Simulation summary

Task: estimate the DFT (r2SCAN) result for Al$_{3}$OsSc$_{3}$Si$_{2}$ [#189].
Answer: ε″ (interband, 0.5 eV) 20, ε″ (interband, 0.75 eV) 21, ε″ (interband, 1 eV) 21, ε″ (interband, 1.25 eV) 24, ε″ (interband, 1.5 eV) 18 and ε″ (interband, 2 eV) 22

Q: What does DFT (r2SCAN) give for Al$_{6}$Cu$_{2}$Ni [#71]?
A: The ε″ (interband, 0.5 eV) is 44, the ε″ (interband, 0.75 eV) is 18, the ε″ (interband, 1 eV) is 7.4, the ε″ (interband, 1.25 eV) is 4.6, the ε″ (interband, 1.5 eV) is 3.0 and the ε″ (interband, 2 eV) is 2.4.

Task: estimate the DFT (r2SCAN) result for ReGe2 [C2/m].
Answer: ε″ (interband, 0.5 eV) 28, ε″ (interband, 0.75 eV) 21, ε″ (interband, 1 eV) 16, ε″ (interband, 1.25 eV) 14, ε″ (interband, 1.5 eV) 13 and ε″ (interband, 2 eV) 12

Q: What does DFT (r2SCAN) give for Ba2Au17 [R-3m]?
A: The ε″ (interband, 0.5 eV) is 148, the ε″ (interband, 0.75 eV) is 80, the ε″ (interband, 1 eV) is 43, the ε″ (interband, 1.25 eV) is 26, the ε″ (interband, 1.5 eV) is 18 and the ε″ (interband, 2 eV) is 11.

Q: What does DFT (r2SCAN) give for Cu$_{2}$P$_{2}$Zr [#63]?
A: The ε″ (interband, 3 eV) is 17 and the ε″ (interband, 5 eV) is 9.4.

Q: What does DFT (r2SCAN) give for Ca$_{3}$Mg$_{11}$ [#71]?
A: The ε″ (interband, 0.5 eV) is 119, the ε″ (interband, 0.75 eV) is 75, the ε″ (interband, 1 eV) is 42, the ε″ (interband, 1.25 eV) is 25, the ε″ (interband, 1.5 eV) is 17 and the ε″ (interband, 2 eV) is 10.

Q: What does DFT (r2SCAN) give for BaBe13 [Fm-3c]?
A: The ε″ (interband, 3 eV) is 14 and the ε″ (interband, 5 eV) is 8.7.

Task: estimate the DFT (r2SCAN) result for Hf$_{3}$Ir$_{12}$V [#123].
Answer: ε″ (interband, 3 eV) 18 and ε″ (interband, 5 eV) 14

Task: estimate the DFT (r2SCAN) result for AuBaPt$_{2}$ [#166].
Answer: ε″ (interband, 0.5 eV) 14, ε″ (interband, 0.75 eV) 6.5, ε″ (interband, 1 eV) 4.1, ε″ (interband, 1.25 eV) 4.2, ε″ (interband, 1.5 eV) 5.0 and ε″ (interband, 2 eV) 5.8

Task: estimate the DFT (r2SCAN) result for Ca3Cu2Ge3 [Cmcm].
Answer: ε″ (interband, 0.5 eV) 26, ε″ (interband, 0.75 eV) 22, ε″ (interband, 1 eV) 14, ε″ (interband, 1.25 eV) 9.2, ε″ (interband, 1.5 eV) 10 and ε″ (interband, 2 eV) 19

Task: estimate the DFT (r2SCAN) result for Ti5Sb3P [P63/mcm].
Answer: ε″ (interband, 0.5 eV) 73, ε″ (interband, 0.75 eV) 56, ε″ (interband, 1 eV) 41, ε″ (interband, 1.25 eV) 30, ε″ (interband, 1.5 eV) 24 and ε″ (interband, 2 eV) 17

Task: estimate the DFT (r2SCAN) result for As$_{2}$Er$_{2}$Ni [#194].
Answer: ε″ (interband, 0.5 eV) 1.5, ε″ (interband, 0.75 eV) 7.3, ε″ (interband, 1 eV) 15, ε″ (interband, 1.25 eV) 22, ε″ (interband, 1.5 eV) 18 and ε″ (interband, 2 eV) 8.7

Task: estimate the DFT (r2SCAN) result for ordered In$_{1.5}$Ga$_{4.5}$Sn [#71].
Answer: ε″ (interband, 3 eV) 9.5 and ε″ (interband, 5 eV) 1.7

Q: What does DFT (r2SCAN) give for Ge$_{4}$Zr$_{5}$ [#193]?
A: The ε″ (interband, 3 eV) is 15 and the ε″ (interband, 5 eV) is 13.

Q: What does DFT (r2SCAN) give for CuHfPtRh [#47]?
A: The ε″ (interband, 3 eV) is 24 and the ε″ (interband, 5 eV) is 10.

Q: What does DFT (r2SCAN) give for LaAl2C2 [P-3m1]?
A: The ε″ (interband, 3 eV) is 7.0 and the ε″ (interband, 5 eV) is 12.